Calculated properties

PtCu (space group P4/mmm) | PET-OMat-S (machine-learned potential) | V/N: 14 Å3/atom
Cs2HgO2 (space group I4/mmm) | DFT-r2SCAN (remark: doubtful: it includes the strain energy of another functional's geometry) | formation energy per atom: -1.2 eV per atom
elpasolite Cs2AgBiBr6, -2.25% strain along [111], no Poisson relaxation | DFT-PBEsol | average ε_∞: 5.594 | polarization-averaged long-wavelength refractive index: 2.365 | birefringence Δn (n_e − n_o): -0.005
In2Ga2AlSb5 (space group Imm2), +1.5% biaxial strain in the (001) plane | DFT-r2SCAN (remark: doubtful: so small a gap may close between the k-points) | calculated electronic band gap: 0.1 eV
ordered Rb0.5Li0.5TaO3 (space group Pmm2), in the unit cell of KLiTa2O6 | DFT-PBEsol | average nearest-neighbor distance ⟨d_NN⟩: 2.028 Å | average Rb-site bond length (12 nearest neighbors): 2.838 Å
rock-salt TiN, biaxially strained by +1.5% in the (110) plane, cell otherwise fixed | PET-OMat-S (machine-learned potential) | strain energy per atom: 8.680 meV atom⁻¹ | avg. in-plane stress (+ = tension): 9.252 GPa
ordered FeS0.5Se0.5 (space group P-6m2) | DFT-PBEsol | formation energy per atom: -0.3 eV per atom
ordered In0.5Ga1.5O3 (space group R-3), 12% unlike-species pairs, R-3 ordering | DFT-PBEsol | formation energy per atom: -1.9 eV per atom